Computed values

ferroelectric Pca2_1 Hf0.5Zr0.5O2(001) film sandwiched between Mo(110) electrodes under short-circuit conditions, 8 cation planes thick, ordered alloy, bcc Mo strained to fit the film, abrupt single-domain model, polarization counted from cubic fluorite, with Al in place of all the outermost cations and 1/2 O removed for each outermost cation at its top interface
functional: r2SCAN+rVV10
remark: not checked against measurements
difference between the polarities in the two interfaces' mean electron barrier (polarized up minus down): -0.83 eV
energy difference between the polarities (polarized up minus down): -0.37 J/m²
voltage on the top electrode that makes both polarities equally stable (to first order): 0.43 V

ferroelectric Pca2_1 Hf0.5Zr0.5O2(001) film sandwiched between W(110) electrodes under short-circuit conditions, 8 cation planes thick, ordered alloy, bcc W strained to fit the film, single domain, polarization counted from cubic fluorite, with Si in place of all the outermost cations at its top interface
functional: TASK on r2SCAN+rVV10 geometries
remark: not checked against measurements; an interface reacted
difference between the polarities in the two interfaces' mean electron barrier (polarized up minus down): -0.54 eV

ferroelectric Pca2_1 Hf0.5Zr0.5O2(111) film sandwiched between Ru(0001) electrodes under short-circuit conditions, 6 cation planes thick, ordered alloy, hcp Ru strained to fit the film, abrupt single-domain model, polarization counted from cubic fluorite, with 1/2 O added for each outermost cation at its top interface
functional: RPBE on r2SCAN+rVV10 geometries
remark: not checked against measurements
difference between the polarities in the two interfaces' mean electron barrier (polarized up minus down): -0.02 eV
energy difference between the polarities (polarized up minus down): -0.46 J/m²